Simulation summary

C₇H₆FN₃O₄S₂ in P1, -1.2% biaxial strain in the (001) plane | HSE06+D3 | lattice parameter a 4.800 Å | lattice constant b 6.141 Å | unit-cell parameter c 8.928 Å | ρ_calc 1.848 g/cc | mean distance to the closest neighbouring atom 1.227 Å | smallest first-neighbour distance of nitrogen 1.015 Å
Zr4BN3 in Pm-3m | r²SCAN | lattice parameter a 4.656 Å | ρ_calc 6.872 g/cc | mean distance to the closest neighbouring atom 2.328 Å | smallest first-neighbour distance of nitrogen 2.328 Å | d_max from N to its first coordination shell 2.328 Å